Simulation summary

| Crystal | System | Method | Remark | Core-level C 1s binding energy (from the vacuum level of the adsorbate-free surface, calibrated to one measured line) [eV] |
|---|---|---|---|---|
| dried a-SiO2 with strained, exposed Si atoms and 1.4 free OH groups per nm² | C atom (bonded to 2 H and 2 C) of intact adsorbed Si(nPr)(OMe)3, coverage = 0.69/nm2 | PBEsol ΔSCF on r²SCAN+rVV10 geometries | its lab check passed, but had no case like this; one small patch, and a learned potential made the glass; the surface is metastable, as it has a lower form | 291.29 |